SnCSi (space group Imm2)
functional: r2SCAN meta-GGA
cell parameter a: 3.524 Å
cell parameter along the b axis: 3.692 Å
lattice parameter c: 15.81 Å
mass density: 5.128 g/cm3
average nearest-neighbor distance: 2.150 Å
d_min(C–first shell): 2.015 Å

CdAs₂ (space group I4₁22), -0.75% uniaxial strain along [110]
functional: HSE06 hybrid DFT
cell parameter a: 8.031 Å
lattice parameter c: 4.719 Å
mass density: 5.723 g/cm3
average nearest-neighbor distance: 2.530 Å
d_min(As–first shell): 2.433 Å
longest center-to-vertex distance in the As coordination polyhedron: 2.726 Å
experimental value: unstrained CdAs2 (tetragonal, I4122): a = 7.954, c = 4.678 Å (300 K), density 5.8 g/cm³

Zr₂Co (space group I4/mcm)
functional: r2SCAN meta-GGA
cell parameter a: 6.295 Å
lattice parameter c: 5.566 Å
mass density: 7.268 g/cm3
average nearest-neighbor distance: 2.708 Å
experimental value: a = 6.367, c = 5.513 Å (CuAl2 type)

In5Ga2P5As2 (space group R3m), -1.5% biaxial strain in the (0001) plane
functional: HSE06 hybrid DFT
cell parameter a: 4.065 Å
lattice parameter c: 71.53 Å
mass density: 4.955 g/cm3
average nearest-neighbor distance: 2.472 Å
d_min(As–first shell): 2.482 Å
longest center-to-vertex distance in the As coordination polyhedron: 2.639 Å

Sn2PbSi (space group P3m1), at 4.5 GPa
functional: r2SCAN meta-GGA
cell parameter a: 4.360 Å
lattice parameter c: 14.55 Å
mass density: 6.552 g/cm3
average nearest-neighbor distance: 2.617 Å
d_min(Pb–first shell): 2.656 Å
longest center-to-vertex distance in the Pb coordination polyhedron: 2.824 Å

BaMg (space group Pmma)
functional: DFT (PBEsol)
cell parameter a: 6.058 Å
cell parameter along the b axis: 4.284 Å
lattice parameter c: 6.058 Å
mass density: 3.414 g/cm3
average nearest-neighbor distance: 3.709 Å
average distance from Ba to its 8 nearest neighbors: 3.710 Å

V₈Rh (space group I4/mmm), +2.4% uniaxial strain along [001]
functional: r2SCAN meta-GGA
cell parameter a: 8.850 Å
lattice parameter c: 3.060 Å
mass density: 7.074 g/cm3
average nearest-neighbor distance: 2.566 Å
d_min(Rh–first shell): 2.611 Å
longest center-to-vertex distance in the Rh coordination polyhedron: 2.611 Å

CsY₂TlSe₄ (space group P-6m2)
functional: HSE06 hybrid DFT
cell parameter a: 4.204 Å
lattice parameter c: 16.10 Å
mass density: 5.598 g/cm3
average nearest-neighbor distance: 3.030 Å

Ba₄Y₃LuO₁₀ (space group Cm), -1% biaxial strain in the (010) plane
functional: r2SCAN meta-GGA
cell parameter a: 8.842 Å
cell parameter along the b axis: 16.77 Å
lattice parameter c: 6.156 Å
mass density: 5.831 g/cm3
average nearest-neighbor distance: 2.261 Å
d_min(Ba–first shell): 2.642 Å

Zr3InC (space group Pm-3m)
functional: r2SCAN meta-GGA
cell parameter a: 4.567 Å
mass density: 6.980 g/cm3
average nearest-neighbor distance: 2.473 Å

NbMoSeTe3 (space group P3m1), +1.5% biaxial strain in the (0001) plane
functional: r2SCAN+rVV10
cell parameter a: 3.616 Å
lattice parameter c: 13.75 Å
mass density: 6.940 g/cm3
average nearest-neighbor distance: 2.708 Å
d_min(Nb–first shell): 2.614 Å
longest center-to-vertex distance in the Nb coordination polyhedron: 2.819 Å

In₂ZrF₆ (space group C2/m), +1% uniaxial strain along [100]
functional: r2SCAN meta-GGA
cell parameter a: 6.941 Å
cell parameter along the b axis: 7.647 Å
average nearest-neighbor distance: 2.128 Å
d_min(In–first shell): 2.515 Å
longest center-to-vertex distance in the In coordination polyhedron: 2.572 Å